Simulation summary

Within PBE0-D3(BJ), the gas-phase reaction Nb(NtBu)H(NEt2)2 → Nb(NtBu)(NEt2) + HNEt2 (remark: not checked against measurements; the saddle lies below the separated products; the products need a change of spin) is found to have a ΔH^‡(298 K), single step of 213.3 kJ mol⁻¹ and an activation entropy ΔS‡ at T = 298 K and p = 1 bar for a single step of 3 J/(mol K).